Simulation summary

## Mg₃Zn₄S₅Se₂ (R3m)
MACE-MPA-0 (machine-learned potential) results
remark: without LO-TO splitting
highest zone-center phonon frequency: 358 cm⁻¹

## SrMgMnPt₂ (I4̄m2)
PET-OMat-S (machine-learned potential) results
remark: not the ground state; without LO-TO splitting
highest zone-center phonon frequency: 270 cm⁻¹

## GeSnO₃ (R3̄c)
r2SCAN results
remark: without LO-TO splitting
highest zone-center phonon frequency: 724 cm⁻¹

## YIn₃GaN₅ (R3m), same cell size and shape as ScIn₃GaN₅
HSE06 results
remark: without LO-TO splitting
highest zone-center phonon frequency: 724 cm⁻¹